First-principles data

crystal, space group, functional, result, expt.
MnRuAl, "P3m1, no. 156", r²SCAN, formation energy per atom -0.5 eV per atom, -
CaNi3O6, "C2/m, no. 12", r2SCAN+rVV10, density ρ 4.62 g/cm^3; energy relative to competing phases -6 meV atom⁻¹; cohesive energy 4.96 eV per atom, -
GeMo2Si3N8, Pm, HSE06, theoretical energy band gap 2.0 eV, -
W2FeB2, "P4/mbm, no. 127", PBEsol, μ_0M (PBEsol) 0.00 T, -
Na4CuMn5O10, P-1, r²SCAN, atomic volume 11 A^3/atom, -
orthorhombic CeFeO3, -, r2SCAN+U, density ρ 6.77 g/cm^3; energy relative to competing phases 51 meV atom⁻¹, "density 6.827 g/cm³ (perovskite, from unit-cell volume)"
CuAlP2Se6, P1, r2SCAN+rVV10, atomic volume 23 A^3/atom, -
Ni2In5Sn, "P-4m2, no. 115", r²SCAN, formation energy per atom -0.1 eV per atom, -
LiMn6Ge6, "P6/mmm, no. 191", PBE, formation energy per atom -0.2 eV per atom, -
ordered BeSe0.5S0.5, "Pna2_1, no. 33", HSEsol, atomic volume 15 A^3/atom, -
LiCrP2S6, "P2/c, no. 13", PBE, density ρ 2.24 g/cm^3; energy relative to competing phases -22 meV atom⁻¹; cohesive energy 3.68 eV per atom, -
NbI2Br, C2/m, r2SCAN+rVV10, formation energy per atom -0.7 eV per atom, -